At the r²SCAN level, an O atom (bonded to 1 Ga and 2 Zn; 2.86 Å from the defect) at interstitial H (charge +1; as a hydroxyl; nearest metals Ga at 2.3 Å, Zn at 2.6 Å, Zn at 2.8 Å, Ga at 3.3 Å and In at 3.5 Å) in low-density a-InGaZnO4 (ρ = 5.24 g/cm³) (remark: not checked against measurements; a learned potential made the glass; without the cell's charged background, about 0.2 eV higher per unit of positive charge; with the core hole its sign may differ) shows a ΔEB(O 1s, initial state) with respect to the pristine-film O average of -0.44 eV and an O 1s BE shift (initial state only, same atom, defective minus pristine) of -0.03 eV.
According to r²SCAN, an O atom (bonded to 2 Ga and 1 Zn; 3.52 Å from the defect) at interstitial H (charge -1; as H on metal; nearest metals Ga at 1.6 Å, Ga at 1.7 Å, Ga at 2.9 Å, Ga at 3.1 Å and Ga at 3.2 Å) in amorphous In-Ga-Zn oxide (In:Ga:Zn = 1:4:1) (remark: not checked against measurements; a learned potential made the glass; usually not the lowest form at this charge; without the cell's charged background, about 0.2 eV higher per unit of positive charge; with the core hole its sign may differ) has a ΔEB(O 1s, initial state) with respect to the pristine-film O average of -0.28 eV and an O 1s BE shift (initial state only, same atom, defective minus pristine) of -1.03 eV.
According to r²SCAN, an O atom (bonded to 2 In and 1 Zn; 2.55 Å from the defect) at interstitial H (charge -1; as a hydroxyl; nearest metals Zn at 2.5 Å, Zn at 2.5 Å, Zn at 2.5 Å, Ga at 3.2 Å and Ga at 3.2 Å) in amorphous In-Ga-Zn-O (In:Ga:Zn = 1:2:1) (remark: not checked against measurements; a learned potential made the glass; metals trap two of the electrons, and in HSE06 such forms are almost never as stable as charge +1; includes a lasting rearrangement of the glass; without the cell's charged background, about 0.2 eV higher per unit of positive charge; with the core hole its sign may differ) has a ΔEB(O 1s, initial state) with respect to the pristine-film O average of -0.03 eV and an O 1s BE shift (initial state only, same atom, defective minus pristine) of 0.02 eV.
At the r²SCAN level, an O atom (bonded to 3 In and 1 Zn; 3.33 Å from the defect) at an O vacancy holding one H (charge -1; as H on metal; the missing O was bonded to 2 In and 1 Ga; nearest metals In at 1.7 Å, In at 1.8 Å, In at 2.1 Å, In at 3.0 Å and In at 3.6 Å) in amorphous In-Ga-Zn-O (In:Ga:Zn = 4:1:1) (remark: not checked against measurements; a learned potential made the glass; it may ionize in a larger cell; metals trap two of the electrons, and in HSE06 such forms are almost never as stable as charge +1; without the cell's charged background, about 0.2 eV higher per unit of positive charge; with the core hole its sign may differ) shows a ΔEB(O 1s, initial state) with respect to the pristine-film O average of -0.15 eV and an O 1s BE shift (initial state only, same atom, defective minus pristine) of -0.06 eV.
According to r²SCAN, an O atom (bonded to 1 In and 2 Ga; 3.37 Å from the defect) at an O vacancy (charge 0; the missing O was bonded to 2 In and 1 Ga; nearest metals Ga at 1.6 Å, In at 1.9 Å, In at 2.4 Å, Ga at 3.0 Å and Ga at 3.4 Å) in indium gallium oxide (amorphous, 1 In per 2 Ga) (remark: not checked against measurements; a learned potential made the glass; with the core hole its sign may differ) has a ΔEB(O 1s, initial state) with respect to the pristine-film O average of -0.01 eV and an O 1s BE shift (initial state only, same atom, defective minus pristine) of 0.08 eV.
According to r²SCAN, an O atom (bonded to 1 In and 3 Zn; 3.23 Å from the defect) at an O vacancy (charge 0; the missing O was bonded to 2 In and 1 Ga; nearest metals Ga at 1.5 Å, In at 1.8 Å, Zn at 3.2 Å, In at 3.3 Å and Zn at 3.4 Å) in amorphous In-Ga-Zn-O (In:Ga:Zn = 5:1:6) (remark: not checked against measurements; a learned potential made the glass; includes a lasting rearrangement of the glass; with the core hole its sign may differ) has a ΔEB(O 1s, initial state) with respect to the pristine-film O average of -0.02 eV and an O 1s BE shift (initial state only, same atom, defective minus pristine) of -0.18 eV.
According to r²SCAN, an O atom (bonded to 2 Ga and 1 Zn; to 2 Ga and 2 Zn without the defect; 3.82 Å from the defect) at an O vacancy (charge +2; the missing O was bonded to 1 In, 1 Ga and 1 Zn; nearest metals Zn at 1.7 Å, Ga at 2.0 Å, In at 2.3 Å, Ga at 2.6 Å and Ga at 2.8 Å) in amorphous In-Ga-Zn-O (In:Ga:Zn = 1:3:2) (remark: not checked against measurements; a learned potential made the glass; without the cell's charged background, about 0.2 eV higher per unit of positive charge; with the core hole its sign may differ) has a ΔEB(O 1s, initial state) with respect to the pristine-film O average of 0.34 eV and an O 1s BE shift (initial state only, same atom, defective minus pristine) of 0.28 eV.
At the r²SCAN level, an O atom (bonded to 1 In, 1 Ga and 1 Zn; to 1 In, 1 Ga and 2 Zn without the defect; 2.54 Å from the defect) at an O vacancy (charge 0; the missing O was bonded to 1 Ga and 3 Zn; nearest metals Zn at 1.5 Å, Zn at 1.6 Å, Zn at 1.9 Å, Ga at 2.6 Å and Zn at 3.1 Å) in amorphous In-Ga-Zn-O (In:Ga:Zn = 1:3:6) (remark: not checked against measurements; a learned potential made the glass; includes a lasting rearrangement of the glass; with the core hole its sign may differ) shows a ΔEB(O 1s, initial state) with respect to the pristine-film O average of -0.19 eV and an O 1s BE shift (initial state only, same atom, defective minus pristine) of -0.30 eV.